Computed values

compound & space group & system & method & remark & result \\
\hline
V & Pm-3n, cubic & - & DFT-LDA & - & density of states within about 0.2 eV of the Fermi energy 1.429 states/eV per atom \\
Pd5SnTe2 & I4/mmm & -2% biaxial strain in the (001) plane & OFR2 & - & density of states within about 0.2 eV of the Fermi energy 0.314 states/eV per atom \\
MnRhCoSi & F-43m, cubic & - & WC & - & density of states within about 0.2 eV of the Fermi energy 0.275 states/eV per atom; avg. Fermi velocity v$_{F}$ 5.798 10⁵ m/s; DOS spin polarization near E$_{F}$ 87.70 %; largest local spin magnetic moment μ$_{spin}$ 3.220 μB \\
Fe$_{5}$Pt$_{4}$Ni & Pmmm, orthorhombic & +3.6% biaxial strain parallel to (001), zero out-of-plane strain & DFT (r2SCAN) & - & density of states within about 0.2 eV of the Fermi energy 0.651 states/eV per atom; DOS spin polarization near E$_{F}$ -60.11 %; largest local spin magnetic moment μ$_{spin}$ 3.370 μB; strain energy 48.31 meV atom⁻¹; average in-plane normal stress (+ tensile, − compressive) 14.44 GPa \\
Nb$_{2}$TaMo$_{6}$ & C2/m, monoclinic & -4.5% [100] uniaxial strain & hybrid DFT (HSE06) & - & density of states within about 0.2 eV of the Fermi energy 0.390 states/eV per atom \\
Au$_{2}$CoSn & Fm-3m, cubic & - & HSEsol & not the ground state & density of states within about 0.2 eV of the Fermi energy 0.292 states/eV per atom; DOS spin polarization near E$_{F}$ -40.83 %; largest local spin magnetic moment μ$_{spin}$ 2.289 μB \\
Sc2AgGa2 & P4/mbm & - & HISS & - & density of states within about 0.2 eV of the Fermi energy 0.458 states/eV per atom; arithmetic mean of the Voigt and Reuss shear moduli 62.01 GPa; E$_{VRH}$ 150.9 GPa; elastic modulus C$_{11}$ 163.4 GPa; elastic modulus C$_{12}$ 40.88 GPa; elastic modulus C$_{13}$ 63.31 GPa \\
Ta$_{4}$TiAl$_{3}$ & Fmmm, orthorhombic & - & DFT (r2SCAN) & - & density of states within about 0.2 eV of the Fermi energy 0.831 states/eV per atom \\
Ta$_{5}$Cr$_{4}$ & I4/mmm, tetragonal & -1% (110) biaxial strain & r²SCAN-L & - & density of states within about 0.2 eV of the Fermi energy 0.849 states/eV per atom \\
Co2Pd2Pt3 & Imm2 & - & DFT (PBEsol) & - & density of states within about 0.2 eV of the Fermi energy 1.088 states/eV per atom; DOS spin polarization near E$_{F}$ -38.37 %; largest local spin magnetic moment μ$_{spin}$ 2.042 μB \\
SrO$_{4}$ & C2/c, monoclinic & shear strain of +2.4% between the [100] and [010] directions & DFT (r2SCAN) & - & density of states within about 0.2 eV of the Fermi energy 1.020 states/eV per atom; strain energy 0.463 meV atom⁻¹; shear stress τ 0.524 GPa \\
Cs2RuCl5Br & I4mm & -0.75% uniaxial strain parallel to [100] & DFT (r2SCAN) & - & density of states within about 0.2 eV of the Fermi energy 0.551 states/eV per atom; DOS spin polarization near E$_{F}$ -100 %; largest local spin magnetic moment μ$_{spin}$ 1.506 μB; strain energy 0.183 meV atom⁻¹; longitudinal stress in uniaxial tension (+) or compression (−) -0.156 GPa \\
Hf$_{3}$VRh$_{4}$ & I4/mmm, tetragonal & with the lattice vectors of Nb$_{3}$VRh$_{4}$ & DFT (r2SCAN) & - & density of states within about 0.2 eV of the Fermi energy 0.807 states/eV per atom; DOS spin polarization near E$_{F}$ 7.25 % \\
La$_{4}$Co$_{2}$ZnCd$_{2}$ & Pm, monoclinic & +1.5% (001) biaxial strain & DFT (PBEsol) & - & density of states within about 0.2 eV of the Fermi energy 0.806 states/eV per atom; strain energy 2.039 meV atom⁻¹; average in-plane normal stress (+ tensile, − compressive) 1.011 GPa \\
Y$_{3}$PdNiCuSi$_{3}$ & P-6, hexagonal & - & WC & - & density of states within about 0.2 eV of the Fermi energy 0.320 states/eV per atom \\
NbReS$_{3}$Se & P3m1, trigonal & - & vdW-DF & - & density of states within about 0.2 eV of the Fermi energy 0.769 states/eV per atom; DOS spin polarization near E$_{F}$ 35.80 %; largest local spin magnetic moment μ$_{spin}$ 0.583 μB \\
Y$_{4}$Ag$_{2}$ZnGa & R-3m, rhombohedral & shear strain of +2.25% between the [1-100] and [11-20] directions & DFT (r2SCAN) & - & density of states within about 0.2 eV of the Fermi energy 0.643 states/eV per atom; strain energy 1.227 meV atom⁻¹; shear stress τ 0.752 GPa \\
Ti5TaSb2 & P-4m2 & - & DFT (PBEsol) & doubtful: the average over energy may be far from the value at the Fermi level itself, and can even change the other way & density of states within about 0.2 eV of the Fermi energy 1.547 states/eV per atom \\
Fe3Ni & Cmmm & - & DFT (r2SCAN) & doubtful: two programs disagree under PBEsol & density of states within about 0.2 eV of the Fermi energy 0.741 states/eV per atom \\
MnPtCu2 & P4/mmm & - & DFT (PBEsol) & - & density of states within about 0.2 eV of the Fermi energy 0.354 states/eV per atom; avg. Fermi velocity v$_{F}$ 5.301 10⁵ m/s; DOS spin polarization near E$_{F}$ -23.71 %; arithmetic mean of the Voigt and Reuss shear moduli 74.14 GPa; E$_{VRH}$ 195.6 GPa; elastic modulus C$_{11}$ 248.4 GPa \\
LuRu$_{2}$GeSi & I4mm, tetragonal & - & PBEsol+SOC & - & density of states within about 0.2 eV of the Fermi energy 0.538 states/eV per atom \\
Y$_{3}$Co$_{2}$Sn$_{3}$ & C2/m, monoclinic & - & MS1 & - & density of states within about 0.2 eV of the Fermi energy 0.608 states/eV per atom \\
Au & P6/mmm, hexagonal & - & HSE03 & - & density of states within about 0.2 eV of the Fermi energy 0.227 states/eV per atom; avg. Fermi velocity v$_{F}$ 17.31 10⁵ m/s \\
Cr2W5 & C2/m & - & DFT (r2SCAN) & - & density of states within about 0.2 eV of the Fermi energy 0.467 states/eV per atom \\